Computed values

Task: estimate the DD-PBE0 on HSE06 geometries result for vanadium (V, which isn't a vacancy) on Ge's site in diamond-cubic Ge in Fd-3m (at the measured lattice, charge -1, spin 1, about Td symmetry, nucleus: Ge with 3 Ge at 2.44 Å and 1 V at 2.47 Å, 2.47 Å from the atom with the most spin, mean of 4 alike) (remark: the isotropic part lacks core polarization).
Answer: isotropic ⁷³Ge hyperfine coupling a 21.7 MHz and axial ⁷³Ge hyperfine coupling b (A∥ = a + 2b) 0.93 MHz